Computed values

- orthorhombic barium titanium oxide Ba3Ti2O7 (No. 42): r²SCAN hydrostatic piezoelectric coefficient 26.0 pC/N, least principal strain coefficient in a field along the polar axis -12.6 pC/N, largest piezoelectric shear coefficient 139.9 pC/N, largest coupling of a shear thickness vibration 54.6 %
- monoclinic HBO2 (No. 4): r²SCAN hydrostatic piezoelectric coefficient 4.5 pC/N, least principal strain coefficient in a field along the polar axis -1.2 pC/N, largest piezoelectric shear coefficient 6.7 pC/N, largest coupling of a shear thickness vibration 6.5 %, sensing figure of a clamped film 15.4 GV/m
- SiO2 (R32): r²SCAN hydrostatic piezoelectric coefficient 0.0 pC/N, largest piezoelectric shear coefficient 1.8 pC/N, largest coupling of a shear thickness vibration 0.2 %
- hexagonal neodymium nitride NdN (No. 186): r²SCAN hydrostatic piezoelectric coefficient 16.7 pC/N, least principal strain coefficient in a field along the polar axis -22.8 pC/N, largest piezoelectric shear coefficient 65.7 pC/N, largest coupling of a shear thickness vibration 39.3 %